{"compound": "SiO2(101) (α-cristobalite) with 4.9 F nm⁻²", "system": "etch step F2(g) → 2 F (near the surface, with no covalent bond to it), with none of the surface's bonds parted, where F isn't free, but shares its unpaired electron with O, 2.0 Å away (the first reaction of F2 near the Si-O back bond of (*O)SiF3; once the site has reacted with 2 HF), in-plane supercell area: 1.63 nm2", "method": "r2SCAN+rVV10", "remark": "its electronic state is in doubt", "zero-point correction to the activation barrier (from the adsorbed state) [eV]": -0.04, "zero-point correction to the transition-state energy (relative to the separated reactants) [eV]": -0.01}
{"compound": "formation of AlH2* and hfac* from AlH2(hfac)* on the Rh(111) substrate", "system": "hfac: hexafluoroacetylacetonate", "method": "r2SCAN+rVV10//rev-vdW-DF2", "remark": "the same calculation in rev-vdW-DF2 missed its lab check; only an estimate, as no saddle converged; the slab's lower magnetic state isn't used", "activation barrier from the adsorbed reactant [eV]": 1.27, "energy of the transition state relative to the gas-phase reactant [eV]": -2.67}
{"compound": "C at the (10-13)[1-210] symmetric tilt boundary in hexagonal close-packed Ru", "system": "interstitial occupancy, solute areal density of 4.5×10¹⁴ cm⁻²", "method": "r2SCAN + Landauer transport", "remark": "this method missed its lab check on pure metals' clean boundaries; may not be converged", "specific resistance added to the clean boundary's [fΩ m²]": 0.065, "specific resistance [fΩ m²]": 0.383, "mean electron reflection probability [%]": 40.2, "Landauer conductance per area [×10¹⁵ S/m²]": 1.050}
{"compound": "amorphous HfO2 with 6.7 OH per nm²", "system": "reaction O-H* + Hf(MeCp)2Me(OMe) → O-Hf(MeCp)2Me* + MeOH (Hf(MeCp)2Me(OMe) = methoxo(methyl)bis(methylcyclopentadienyl)hafnium) at a full inhibitor layer of acetylacetone (enol) (bound by Hacac + OH* → C5H7O2* + H2O; 3.3 per nm²), less one molecule per cell,, 1.19 nm² cell", "method": "ωB97M-V//r2SCAN+rVV10", "remark": "not checked against measurements; a spectator ligand has slipped on or left its metal; one patch of a glass that a learned potential made", "transition-state energy (relative to the separated reactants) [eV]": 1.38, "activation barrier (from the adsorbed state) [eV]": 2.36, "shift of the transition-state energy by the inhibitor (inhibited less uninhibited surface, each at its best site) [eV]": 2.13}
{"compound": "splitting of surface-bound Mo(NH3)Br into surface-bound Mo(NH3) and one bromine adatom on the (001) face of beta-Mo2N terminated by molybdenum and nitrogen", "method": "r2SCAN+rVV10//rev-vdW-DF2", "remark": "this method puts whole depositions too far uphill", "reaction energy (each species adsorbed separately) [eV]": 0.16}
{"compound": "Ca/Ta co-substituted Pca2₁ ZrO2 (Ca on 3.12% of cation sites, Ta on 6.25% of cation sites)", "system": "σ = 0, Zr29Ta2CaO64 SQS (one configuration), lowest path found for P reversal of 32 f.u., no constraint on the path", "method": "r2SCAN+rVV10", "volume per cation site (at the transition state) [Å³]": 33.95, "computed band gap (at the transition state) [eV]": 4.33}
{"compound": "amorphous InGaZnO4 of low density (5.53 g/cm³)", "system": "O atom (bonded to 1 In, 1 Ga and 2 Zn; 2.46 Å from the defect) at interstitial H (charge -1; as H on metal; nearest metals Zn at 1.7 Å, In at 1.9 Å, Zn at 2.9 Å, In at 2.9 Å and In at 3.4 Å)", "method": "HSE06 on r2SCAN geometries", "remark": "such values missed their lab check; a learned potential made the glass; usually not the lowest form at this charge", "quadrupole coupling C_Q of ¹⁷O [MHz]": 2.61}
{"compound": "magnesium and tantalum co-doped GaN, hexagonal BN-like polymorph with planarity enforced, 25% and 12.5% of cation sites respectively", "system": "stress-free, Ga30Mg12Ta6N48 SQS supercell, one configuration", "method": "DFT (PBEsol)", "remark": "not checked against measurements", "energy relative to the wurtzite phase [meV per formula unit]": 195.4}
{"compound": "gas-phase dissociative electron attachment e⁻ + RuCp2 → RuCp + Cp⁻", "method": "PBE0-D3(BJ)//ωB97X-D3(BJ)", "remark": "not checked against measurements", "thermochemical threshold energy at 0 K [eV]": 4.12}
{"compound": "homonuclear pair of neutral cobalt atoms in isolation", "system": "lowest state identified, spin-unrestricted SCF", "method": "scalar-relativistic r2SCAN", "expectation value of S² (0.6 Å apart)": 6.00, "expectation value of S² (0.7 Å apart)": 2.02, "expectation value of S² (0.8 Å apart)": 2.02, "expectation value of S² (0.9 Å apart)": 2.02, "expectation value of S² (1 Å apart)": 2.01, "expectation value of S² (1.1 Å apart)": 2.02}
{"compound": "free-standing ZrO2 slab (parent phase: polar orthorhombic Pca21, orientation: (011), cation layers: 8)", "system": "P ∥ c, 4 H2O(ads) per face, 38 Å² cell", "method": "r2SCAN+rVV10", "remark": "not checked against measurements; some molecules are loosely bound and turn easily; sensitive to the arrangement of H; the k-mesh can miss a band edge", "electron affinity (from the bulk band edge, polarization's positive face) [eV]": 1.47, "electron affinity (from the bulk band edge, polarization's negative face) [eV]": 2.34}
{"compound": "Pd2Si", "space_group": "P-62m", "system": "F trapped at a vacancy of Si, the lowest of the inequivalent Si sites", "method": "PBEsol on rescaled r2SCAN geometries", "remark": "not checked against measurements", "log10 of the vacancies per host atom needed to trap half of the F (100 °C)": -12.5, "log10 of the vacancies per host atom needed to trap half of the F (400 °C)": -7.2, "log10 of the vacancies per host atom needed to trap half of the F (800 °C)": -4.8}